{"compound": "amorphous In-Zn oxide (In:Zn = 1:1)", "system": "In atom (bonded to 5 O at 1.99 to 2.23 Å), defect-free, quenched sample 1", "method": "r²SCAN with semicore states", "remark": "such values missed their lab check, which had only other elements; a learned potential made the glass", "nuclear quadrupole interaction constant C_Q(¹¹⁵In) [MHz]": -278}
{"compound": "amorphous In-Ga-Zn oxide (In:Ga:Zn = 5:1:3)", "system": "In atom (with a share of the trapped electrons; neighbours O at 2.03, 2.23, 2.25, 2.25 and 2.30 Å; nearest metal Zn at 2.79 Å; 2.03 Å from the defect) at an O vacancy (charge 0; the missing O was bonded to 3 In and 1 Zn; nearest metals Zn at 1.6 Å, In at 2.0 Å, In at 2.2 Å, In at 2.4 Å and In at 3.6 Å)", "method": "LAK on r²SCAN geometries", "remark": "such values missed their lab check, which had only other elements; a learned potential made the glass; it may ionize in a larger cell", "nuclear quadrupole interaction constant C_Q(¹¹⁵In) [MHz]": -157, "ηQ": 0.77}
{"compound": "amorphous InGaZnO4", "system": "In atom (bonded to 6 O; 2.30 Å from the defect) at an O vacancy (charge 0; the missing O was bonded to 1 In and 2 Ga; nearest metals Ga at 1.6 Å, Ga at 1.8 Å, In at 2.3 Å, Zn at 2.9 Å and Zn at 3.0 Å)", "method": "r2SCAN", "remark": "such values missed their lab check, which had only other elements; a learned potential made the glass; the sign means little, as η is near 1", "nuclear quadrupole interaction constant C_Q(¹¹⁵In) [MHz]": -189, "ηQ": 0.97}
{"compound": "amorphous In-Ga-Zn oxide (In:Ga:Zn = 2:2:1)", "system": "In atom (bonded to 5 O at 2.05 to 2.31 Å), defect-free, quenched sample 5", "method": "LAK on r²SCAN geometries", "remark": "such values missed their lab check, which had only other elements; a learned potential made the glass", "nuclear quadrupole interaction constant C_Q(¹¹⁵In) [MHz]": -329}
{"compound": "In₂O₃ in the amorphous state", "system": "In atom (bonded to 5 O at 2.01 to 2.26 Å), defect-free, quenched sample 3", "method": "r2SCAN", "remark": "such values missed their lab check, which had only other elements; a learned potential made the glass", "nuclear quadrupole interaction constant C_Q(¹¹⁵In) [MHz]": -242, "ηQ": 0.50}
{"compound": "amorphous In-Zn oxide (In:Zn = 1:3)", "system": "In atom (bonded to 5 O at 2.06 to 2.16 Å), defect-free, quenched sample 4", "method": "r²SCAN with semicore states", "remark": "such values missed their lab check, which had only other elements; a learned potential made the glass", "nuclear quadrupole interaction constant C_Q(¹¹⁵In) [MHz]": 281}
{"compound": "amorphous In-Zn-O with In:Zn = 2:1", "system": "In atom (bonded to 7 O; to 6 O without the defect; 2.74 Å from the defect) at interstitial H (charge -1; as a hydroxyl; nearest metals In at 2.5 Å, Zn at 2.6 Å, In at 2.7 Å, In at 2.9 Å and In at 2.9 Å)", "method": "LAK on r²SCAN geometries", "remark": "such values missed their lab check, which had only other elements; a learned potential made the glass; it may ionize in a larger cell; metals trap two of the electrons, and in HSE06 such forms are almost never as stable as charge +1; includes a lasting rearrangement of the glass; the sign means little, as η is near 1", "nuclear quadrupole interaction constant C_Q(¹¹⁵In) [MHz]": -115}
{"compound": "amorphous In-Ga-Zn-O (In:Ga:Zn = 3:1:1)", "system": "In atom (bonded to 5 O at 2.06 to 2.34 Å), defect-free, quenched sample 4", "method": "r2SCAN", "remark": "such values missed their lab check, which had only other elements; a learned potential made the glass", "nuclear quadrupole interaction constant C_Q(¹¹⁵In) [MHz]": 200, "ηQ": 0.73}